Simulation summary

compound & symmetry & method & magnetization M [μB/atom] \\
\hline
In₃PuBr₆ & P2₁/c, no. 14 & r²SCAN+U & 0.50 \\
Mg₆FeGa₂ & P-62m, no. 189 & r²SCAN & 0.00 \\
VRh3Pt2 & Cmmm & r²SCAN & 0.00 \\
MnTiV₄O₁₂ & C2, no. 5 & r²SCAN+U & 0.00 \\
C₁₀H₁₃Cl₃N₄Ni & Cc, no. 9 & r²SCAN+rVV10 & 0.06 \\
Cs2AgP2O7 & Cc & r²SCAN & 0.00 \\
MgFeSb₆ & C2/m, no. 12 & r²SCAN+rVV10 & 0.00 \\
YbAg3P2S8 & C2/c & r²SCAN & 0.00 \\
Pu₂ON & R-3m, no. 166 & r²SCAN & 0.00 \\
Mn2AsP & Pmmn & r²SCAN & 0.00 \\
La3PdSi3 & C2/m & r²SCAN & 0.00 \\
Fe5Rh2Pt & I4/mmm & r²SCAN & 2.27 \\
Ca₂Mn₇P₄ & Pmn2₁, no. 31 & r²SCAN & 0.00 \\
PuS₂ & P4/nmm, no. 129 & r²SCAN & 0.00 \\
KCeBe₂H₈ & R-3m, no. 166 & r²SCAN & 0.00 \\
C₁₂H₁₂Cl₂CoN₂ & P-1, no. 2 & r²SCAN+rVV10 & 0.00 \\
Ac₂NiNpO₈ & P-1, no. 2 & r²SCAN+U & 0.08 \\
EuPdSi₃ & I4mm, no. 107 & r²SCAN & 0.00 \\
CoRu₂B₂ & P4/mbm, no. 127 & r²SCAN & 0.00 \\
V₃Pd & Cmmm, no. 65 & r²SCAN & 0.00 \\
K₃Ca₂WO₆ & C2/m, no. 12 & r²SCAN+U & 0.00 \\
CsTl₂TiBr₆ & C2/m, no. 12 & r²SCAN+U+rVV10 & 0.00 \\
GdSi₃N₅ & P2₁2₁2₁, no. 19 & r²SCAN & 0.78 \\
Li₃Ni₃IO₈ & R-3m, no. 166 & r²SCAN+U & 0.00 \\
K₃Li₂ScF₉ & P-3m1, no. 164 & r²SCAN & 0.07 \\
Ca₂CuRh₃O₈ & Cm, no. 8 & r²SCAN & 0.00 \\
Gd₂CuZnAs₂O₂ & P-4m2, no. 115 & r²SCAN & 0.00 \\
Fe6PdPt5 & Immm & r²SCAN & 1.78 \\
TiH2Cl3 & P63/mmc & r²SCAN+U+rVV10 & 0.00 \\
FePd3Pt2 & P21/m & r²SCAN & 0.83 \\
La₂Y₄Ge₃O₂ & I4/mmm, no. 139 & r²SCAN & 0.12 \\
YScAs & I4/mmm, no. 139 & r²SCAN & 0.43 \\